First-principles data

* tetragonal Ag2Br4Pd (P4/mmm, no. 123): RPBE hole mass (harmonic mean over directions) 1.394 m_e
* orthorhombic tetralithium orthosilicate (Cmcm, no. 63): DFT-PBEsol volume 9.0 Å³/atom
* Ge3C (P3m1), +1.6% biaxial strain in the (0001) plane: DFT-PBE volume 18.2 Å³/atom
* orthorhombic zinc dichloride (Pnnm, no. 58): HSE06@PBE calculated smallest direct gap 4.743 eV
* CaCu5-type lanthanum pentanickel (P6/mmm, no. 191), +3% (11-20) biaxial strain: DFT-PBEsol lattice constant a 4.993 Å, lattice constant c 4.036 Å, density 8.491 g/cm³, mean distance to the nearest neighbour 2.498 Å, shortest distance from Ni to its first shell of neighbours 2.390 Å, longest distance from Ni to its first shell of neighbours 2.512 Å [measured: unstrained LaNi5 (P6/mmm): a = 5.017, c = 3.986 Å (polycrystal), density = 8.3 g/cm³ (298 K, as-cast)]
* orthorhombic AuNi2 (Immm, no. 71): EAM (force field) shear modulus (Hill average) 33.70 GPa, Young's modulus (Hill average) 93.00 GPa, Poisson's ratio (Hill average) 0.380, longitudinal speed of sound in a polycrystal 3.603 km/s, transverse speed of sound in a polycrystal 1.586 km/s, elastic Debye temperature 226.8 K
* hexagonal HfN2Zr (P-6m2, no. 187), same cell size and shape as HfNbN2: DFT-PBE density of states within about 0.2 eV of the Fermi level 0.298 states/eV per atom, mean Fermi velocity 5.035 10⁵ m/s
* 4H-elemental silver (P63/mmc, no. 194), initial symmetry P63/mmc: DFT-PBEsol resistivity times mean free path, ρλ (in the basal plane) 8.398 10⁻¹⁶ Ω m², resistivity times mean free path, ρλ (along c) 8.757 10⁻¹⁶ Ω m²
* GeS2Se2Sn, 2D slab: DFT-HSE06 calculated smallest direct gap 1.131 eV
* cubic InK2Tl (F-43m, no. 216): DFT-PBE lattice constant a 8.197 Å, density 4.792 g/cm³, mean distance to the nearest neighbour 3.550 Å, shortest distance from K to its first shell of neighbours 3.550 Å, longest distance from K to its first shell of neighbours 3.550 Å
* monoclinic As4K2S7 (C2/c, no. 15): WC calculated smallest direct gap 1.871 eV
* rhombohedral CGeSn2 (R3m, no. 160): DFT-PBEsol volume 19.7 Å³/atom
* bismuth(III) telluride, 2D slab, under an in-plane biaxial strain of +2%: PW91 energy relative to the unstrained cell 5.903 meV/atom, mean in-plane stress, positive in tension 1.238 N/m
* monoclinic BaSb2 (P21/m, no. 11): DFT-PBE calculated band gap 0.00 eV
* GeHfO3 (Pm-3m), at 3 GPa: PBE0@PBE calculated band gap 3.61 eV
* rhombohedral AlO6Y3 (R-3, no. 148): LAK electron effective mass 2.21 m_e
* monoclinic HfSe4Zr (Pc, no. 7): SevenNet-0 (machine-learned potential) formation energy -1.21 eV/atom
* tin diiodide, 2D slab: DFT-r2SCAN (remark: doubtful: it includes the strain energy of another functional's geometry) formation energy -0.68 eV/atom
* monoclinic O10Ta3V (Pm, no. 6), external pressure of 10 GPa: DFT-PBEsol lattice constant a 3.824 Å, lattice constant b 3.729 Å, lattice constant c 12.53 Å, density 7.006 g/cm³, mean distance to the nearest neighbour 1.842 Å, shortest distance from V to its first shell of neighbours 1.606 Å
* monoclinic GaIn3Se2Te2 (C2, no. 5), +2.25% (010) biaxial strain: PET-MAD-S 1.6 (machine-learned potential) volume 31.4 Å³/atom
* tetragonal Ga4Na (I4/mmm, no. 139), -3.6% (001) biaxial strain: DFT-PBEsol density of states within about 0.2 eV of the Fermi level 0.189 states/eV per atom, energy relative to the unstrained cell 18.02 meV/atom, mean in-plane stress, positive in tension -4.297 GPa
* rhombohedral Co4GeSi3 (R3, no. 146), -1.5% (0001) biaxial strain: DFT-r2SCAN strain normal to the (0001) plane 1.216 %
* rhombohedral MgMn3Na2O8 (R-3m, no. 166): DFT-PBE density 3.841 g/cm³, mean distance to the nearest neighbour 1.975 Å, lattice constant a 5.945 Å, lattice constant c 15.39 Å, mean distance from the Na site to its 3 nearest neighbours 2.144 Å
* monoclinic GeO6SiW (P2, no. 3), -1.5% [001] uniaxial strain: DFT-PBE volume 16.4 Å³/atom
* hexagonal antimony(III) chloride (P63, no. 173): DFT-PBEsol volume 29.6 Å³/atom
* monoclinic O8Ti3W (C2/m, no. 12), ε_biax = +2.25% in the (010) plane, all other strains zero: DFT-PBE mean distance to the nearest neighbour 1.987 Å, shortest distance from Ti to its first shell of neighbours 1.974 Å, longest distance from Ti to its first shell of neighbours 2.091 Å
* orthorhombic HfO5Sc2 (Cmc21, no. 36), -2.4% [100] uniaxial strain: DFT-PBEsol volume 13.1 Å³/atom
* cubic FeNi6Pt (Fm-3m, no. 225), -2% (111) biaxial strain: MACE-MPA-0 (machine-learned potential) volume 11.5 Å³/atom
* triclinic GeHfO8Si2 (P-1, no. 2): DFT-PBEsol electron effective mass 0.47 m_e
* Cs2SnClI5 (I4mm), at 4 GPa: PET-OMat-S (machine-learned potential) (remark: without LO-TO splitting) highest zone-center phonon 253 cm-1
* indium monosulfide, 2D slab: PET-MAD-S 1.6 (machine-learned potential) mean in-plane Young's modulus of the sheet 56.65 N/m
* orthorhombic AlB5N4P2 (Amm2, no. 38): MACE-MPA-0+D3(BJ) (machine-learned potential) volume 11.4 Å³/atom